Simulation summary

crystal; case; theory; smallest cobalt–carbon internuclear separation (central atom to ligand) [Å]; longest Co(center)–C(ligand) distance [Å]; cobalt–phosphorus distance [Å]; Cp–Co–P bond angle [°]
gaseous CoCp(PH3)⁺; quartet, cation of: (cyclopentadienyl)(phosphine)cobalt; ωB97X-D3(BJ); 2.125; 2.246; 2.337; 143